Q: What does DFT-PBEsol give for CaTi2Ir2 intermetallic (I4/mmm, tetragonal)?
A: The electronic density of states near the Fermi level (within about 0.4 eV) is 0.723 states/eV per atom.

Q: What does HSE12s+SOC give for a (110)-oriented surface of Zr2NbIn intermetallic (P4/mmm, tetragonal) (slab thickness = 9.9 Å)?
A: The workfunction is 4.35 eV.

Task: estimate the DFT-HSE06 result for Ti2MoC2Si (P-6m2, hexagonal).
Answer: electronic density of states near the Fermi level (within about 0.4 eV) 0.325 states/eV per atom

Q: What does r2SCAN+SOC give for PtAg2 intermetallic (P2/m, monoclinic)?
A: The formation energy is -0.02 eV atom⁻¹.

Q: What does vdW-DF3-opt2 give for a (101)-oriented surface of hafnium titanium indium carbide Hf2Ti4In2C (I4/mmm, tetragonal) (slab thickness = 9.8 Å)?
A: The workfunction is 4.49 eV.

Q: What does WC give for a (100)-oriented surface of barium tin oxide BaSn2O3 (Imma, orthorhombic) (slab thickness = 9.2 Å) (remark: doubtful: it includes the strain energy of another functional's geometry)?
A: The surface energy per unit area is 0.79 J/m^2.

Task: estimate the MGGAC result for the (11-20) iron surface (P6/mmm, hexagonal) (slab thickness = 3.8 Å).
Answer: workfunction 4.75 eV
Measurements on Fe (phase not stated) find a work function of 4.5 eV (value at 0 K).

Q: What does BLYP give for a (110)-oriented surface of strontium lead selenide SrPbSe2 (P4/mmm, tetragonal) (slab thickness = 18.4 Å) (remark: doubtful: it includes the strain energy of another functional's geometry)?
A: The surface energy per unit area is 0.09 J/m^2.